Calculated properties

Calculations on La2Ni3Ge (R-3m) with PET-OMat-S (machine-learned potential) (remark: without LO-TO splitting) yield a highest zone-center phonon of 198 cm⁻¹.